Computed values

According to r²SCAN, the Σ9 (7 7 10)/(-1 -1 14)[1-10] asymmetric tilt grain boundary in bcc Mo has a shortest Mo-Mo distance of 2.42 Å.
At the r²SCAN level, the (113) symmetric tilt boundary with tilt axis [1-10] in C11b MoSi2 shows a shortest Mo-Mo distance of 2.48 Å, a shortest Mo-Si distance of 2.49 Å and a shortest Si-Si distance of 2.32 Å.
According to r²SCAN, the (21-33) twin grain boundary in WC-structured MoP has a shortest Mo-Mo distance of 2.88 Å, a shortest Mo-P distance of 2.34 Å and a shortest P-P distance of 2.30 Å.